TaSiC2 in P3m1, Ga substituting for Si, 1 in 9
functional: DFT (PBEsol)
density of states N(E) averaged over approximately EF ± 0.4 eV: 0.402 states/eV per atom